Computed values

| formula | space group | system | theory | remark | result |
|---|---|---|---|---|---|
| CrMnSb$_2$O$_8$ | Cmmm, orthorhombic | - | GGA-PBEsol | not the ground state | wavenumber of the lowest-lying optical phonon at the Brillouin zone centre (negative if imaginary) 127.3 cm⁻¹ |
| Zr3Zn3N | Fd-3m | Au substituting for Zn (12-fold site), 1 in 12 | rev-vdW-DF2 | doubtful: it includes the strain energy of another functional's geometry | ΔE$_{sub}$ -0.5 eV |
| uranium monosilicide (USi) | Pnma, orthorhombic | (010) face, 5.2 Å thick film | r²SCAN | doubtful | WF 3.8 eV |
| Nb-Mn-Ru compound Nb$_6$Mn$_5$Ru | Immm, orthorhombic | neutral Nb vacancy (next to 6 Mn, 6 Nb and 2 Ru), 24-atom host supercell | r²SCAN | doubtful: the average over energy may be far from the value at the Fermi level itself, and can even change the other way | density of states within about 0.4 eV of the Fermi energy 0.630 states/eV per atom |
| RuCoCu2Al6 | P3m1 | - | HSE | - | calculated energy gap 0.0 eV |
| La-Ru-In compound La$_3$RuIn | - | slab model of the (10$\bar{1}$0) surface, slab thickness of about 13 Å, indexed in the ordered cell, La atoms nearest the surface replaced with Lu | SOGGA | - | calculated energy gap 0.0 eV |
| zirconium monotelluride (ZrTe) | P$\bar{6}$m2, hexagonal | - | optB88-vdW | - | density of states within about 0.4 eV of the Fermi energy 0.315 states/eV per atom |
| gallium telluride Ga$_7$Te$_{10}$ | R32, rhombohedral | In-for-Ga substitution (site 1 of 3), site fraction 1/14 | r²SCAN | - | ΔE$_{sub}$ -0.1 eV |
| cesium magnesium hydride CsMgH$_3$ | R$\bar{3}$m, rhombohedral | - | HSE | - | calculated largest spacing between adjacent energy levels near the Fermi level 3.684 eV; calculated energy of the lowest unoccupied state relative to the highest occupied state 3.684 eV |
| ordered Hg$_{0.5}$Zn$_{0.5}$Te | Pmn2$_1$, orthorhombic | (100) face, 4.4 Å thick film | HSE | - | electron affinity 3.2 eV |
| SmNi₂Si₂ | I4/mmm | neutral Si on the Ni site (SiNi), supercell of 25 atoms | GGA-PBEsol | - | density of states within about 0.4 eV of the Fermi energy 1.950 states/eV per atom; electron spin polarization in an energy window around E$_F$ 68.23 %; cell spin magnetic moment 28.25 μ_B; maximum local spin moment 5.410 μ_B |
| scandium zirconium nitride ScZr$_4$N$_4$ | I4/m, tetragonal | - | HSE | - | calculated energy gap 0.0 eV |
| hafnium tantalum niobium nitride Hf$_3$Ta$_2$NbN$_6$ | P3m1, trigonal | O-for-N substitution (site 4 of 6), site fraction 1/24 | GGA-PBEsol | - | ΔE$_{sub}$ -0.8 eV |
| zirconium rhodium arsenide ZrRhAs | Pnma, orthorhombic | (010) face, 7.8 Å thick film | WC | - | WF 4.3 eV |
| Ca-Zn-Ga-Sn compound Ca$_2$Zn$_3$Ga$_4$Sn | P$\bar{4}$m2, tetragonal | neutral Zn vacancy (8-fold site), 30-atom host supercell | r²SCAN | - | mean radial displacement of the defect's first coordination shell (positive outward) 0.013 angstrom; greatest distance moved by any host atom 0.128 angstrom |
| ReSi5N8 | P1 | middle pair | r2SCAN+rVV10 | doubtful: the reference from which the result counts may be unsound | energy of the pair relative to the two isolated defects -0.890 eV |